Computed values

When H_i defect in amorphous In-Ga-Zn oxide, cation ratio In:Ga:Zn = 3:2:1 (q = -1, O–H group with O–Ga = 1.96, 1.98 Å, O–In = 2.42 Å, H···O = 1.57 Å to the next O) is calculated with r2SCAN (remark: a learned potential made the glass; this method's wavenumbers just missed their lab check), the harmonic O-H stretch wavenumber is 2646 cm-1, the O-H bond length is 1.019 Å and the Bader charge of H is 0.61 e.
When the reaction [C2H3O2]* + Hf(MeCp)2Me2 → Me* + [C2H3O2]Hf(MeCp)2Me (Hf(MeCp)2Me2 = dimethylbis(methylcyclopentadienyl)hafnium) at a full inhibitor layer of acetic acid (bound by AcOH + NH2* → C2H3O2* + NH3; 4.3 per nm²), less one molecule per cell, on amorphous Si3N4 with 4.3 NH2 and 4.3 NH per 100 Å² of surface (cell footprint 1.16 nm², gas pressure set to 10 Pa) is calculated with transition-state theory on ωB97M-V//r²SCAN+rVV10 (remark: not checked against measurements; crowded by its periodic images; from a constrained structure, not a true saddle; its edge-sharing tetrahedra may be unusually reactive; one patch of a glass that a learned potential made; the slab has a lower form; with estimated vibrations), the log10 of the net rate per site in s⁻¹, ignoring competing reactions (150 °C) is -10.9, the log10 of the net rate per site in s⁻¹, ignoring competing reactions (250 °C) is -9.3 and the log10 of the net rate per site in s⁻¹, ignoring competing reactions (350 °C) is -8.2.